First-principles data

* Ti₃VPt₄Si₄ [P4̄3m]: DFT-r2SCAN max. atomic moment 1.34 μB, μ_0M_s 0.06 T, magnitude of the spin polarisation P at the Fermi energy 100 %, lowest energy among non-FM spin configurations, referenced to FM 51 meV per magnetic atom